Simulation summary

r2SCAN+rVV10 run on OH-terminated amorphous SiO₂ (4.1 OH nm⁻²), band of the Hf-Cl stretch of Cl bonded to Hf (mixed with the torsion of OH bonded to Si; 2 modes per cell) at the reacting site after the step O-H* + HfCl4 → O-HfCl3* + HCl, cell area 1.5 nm² (remark: one small patch, and a learned potential made the glass; the product may have lower forms; less sure, as it couples to atoms that were held) finished: relative contribution of the named vibration to the band = 49 %